Simulation summary

formula & space group & method & remark & result \\
\hline
Ni9HfTi8 & P31m & r2SCAN & - & ΔE$_{f}$ -0.36 eV per atom \\
NpPd$_{2}$Ge$_{2}$ & I4/mmm, #139 & PBEsol & - & volume 17.7 Å3/atom \\
Au$_{5}$ZnSb & P4/mmm, #123 & LDA & - & D(E) averaged from about 0.4 eV below to about 0.4 eV above E$_{F}$ 0.384 states/eV per atom \\
Zr$_{2}$TaS$_{5}$Te & Cm, #8 & rev-vdW-DF2 & doubtful: it includes the strain energy of another functional's geometry & ΔE$_{f}$ -1.43 eV per atom \\